Simulation summary

At the GFN1-xTB (tight binding) level, AlGa2InAs4 [R3m] (ε = -3% along [0001], all other strain components zero) shows a total energy per atom referenced to zero strain of 6.987 meV per atom and a uniaxial tensile stress (negative in compression) of -3.216 GPa. According to DFT (PBE), AlY3O6 [Cm] has a calculated Eg (direct) of 3.578 eV.